Computed values

compound & symmetry & functional & result \\
\hline
Ca$_2$AgZn$_3$ & Cm & DFT-r2SCAN & free-carrier plasma energy without interband screening 4.29 eV; minimum unscreened plasma energy over polarizations 3.79 eV; ħω of the lowest plasmon 11.09 eV; localised surface plasmon Q factor (−ε$_1$/ε$_2$) for 633 nm light 0.71; opaque-surface solar absorptance α$_{sol}$ 30 %; luminous transmittance T$_{lum}$ for a 10 nm thin film 28 % \\
C$_5$H$_{11}$N$_3$S & P2$_1$/c & DFT-HSE06 & calculated lowest direct bandgap 4.00 eV; calculated band gap including spin-orbit coupling 4.00 eV \\
LaCuAu$_4$Ga$_2$ & R-3m & DFT-r2SCAN & rigidity modulus 27.2 GPa; tensile modulus 75.0 GPa; negative ratio of transverse to axial strain 0.38; density 12.3 g/cm³; inverse volume compressibility 103 GPa; universal anisotropy index A^U 1.3 \\
RbCO$_2$N$_4$ & C2/c & DFT-r2SCAN & C$_{11}$ 43.0 GPa; C$_{12}$ 21.0 GPa; C$_{13}$ 15.6 GPa; C$_{22}$ 44.6 GPa; C$_{23}$ 15.0 GPa; C$_{33}$ 25.2 GPa \\